r2SCAN run on YFeCoSi2 (I-4m2) finished: minimum cobalt–silicon bond distance d_min = 2.26 angstrom, minimum iron–silicon bond distance d_min = 2.26 angstrom, minimum yttrium–silicon bond distance d_min = 3.05 angstrom
r²SCAN+rVV10 run on La4PTe3 (R-3m) finished: minimum lanthanum–phosphorus bond distance d_min = 3.00 angstrom, minimum lanthanum–tellurium bond distance d_min = 3.19 angstrom
r2SCAN run on tetragonal terbium pyrogermanate finished: minimum germanium–oxygen bond distance d_min = 1.74 angstrom, minimum terbium–oxygen bond distance d_min = 2.23 angstrom
r²SCAN+rVV10 run on RbHgPuTe3 (P2_1/m) finished: minimum mercury–tellurium bond distance d_min = 2.78 angstrom, minimum plutonium–tellurium bond distance d_min = 3.12 angstrom, minimum rubidium–tellurium bond distance d_min = 3.60 angstrom
r2SCAN run on Hf4AuZn (P4/mmm) finished: minimum hafnium–zinc bond distance d_min = 2.89 angstrom, minimum hafnium–gold bond distance d_min = 2.97 angstrom
r2SCAN run on Y5MgAg6 (Immm) finished: minimum magnesium–silver bond distance d_min = 3.02 angstrom, minimum yttrium–silver bond distance d_min = 3.07 angstrom
r2SCAN run on HfZrSnC (P6_3mc) finished: minimum hafnium–carbon bond distance d_min = 2.27 angstrom, minimum zirconium–carbon bond distance d_min = 2.32 angstrom, minimum hafnium–tin bond distance d_min = 3.07 angstrom
r2SCAN run on BaSrPuO6 (P312) finished: minimum plutonium–oxygen bond distance d_min = 1.96 angstrom, minimum strontium–oxygen bond distance d_min = 2.46 angstrom, minimum barium–oxygen bond distance d_min = 2.73 angstrom
r2SCAN run on Sc2CuAg3 (P4mm) finished: minimum scandium–silver bond distance d_min = 2.76 angstrom, minimum scandium–copper bond distance d_min = 2.81 angstrom, minimum copper–silver bond distance d_min = 2.82 angstrom, minimum Ag–Ag interatomic distance = 2.88 angstrom
r²SCAN+U run on Li2MgPuO4 (I-4m2) finished: minimum magnesium–oxygen bond distance d_min = 2.08 angstrom, minimum plutonium–oxygen bond distance d_min = 2.18 angstrom, minimum lithium–oxygen bond distance d_min = 2.22 angstrom
r²SCAN+U run on Ba3MnTi2O9 (P-3m1) finished: minimum manganese–oxygen bond distance d_min = 1.95 angstrom, minimum titanium–oxygen bond distance d_min = 1.99 angstrom, minimum barium–oxygen bond distance d_min = 2.79 angstrom
r2SCAN run on Y3Au4Ge2 (C2/m) finished: minimum gold–germanium bond distance d_min = 2.54 angstrom, minimum yttrium–gold bond distance d_min = 3.08 angstrom, minimum yttrium–germanium bond distance d_min = 3.10 angstrom
r²SCAN+U run on AlCrF6 (P-31c) finished: minimum aluminum–fluorine bond distance d_min = 1.81 angstrom, minimum chromium–fluorine bond distance d_min = 1.92 angstrom
r2SCAN run on NiIn6 (P4/mmm) finished: minimum nickel–indium bond distance d_min = 2.69 angstrom, minimum In–In interatomic distance = 3.07 angstrom
r²SCAN+rVV10 run on AuRuF6 (C2/m) finished: minimum ruthenium–fluorine bond distance d_min = 1.87 angstrom, minimum gold–fluorine bond distance d_min = 2.14 angstrom
r2SCAN run on SrPd3Al2 (Cmcm) finished: minimum palladium–aluminum bond distance d_min = 2.49 angstrom, minimum strontium–palladium bond distance d_min = 3.14 angstrom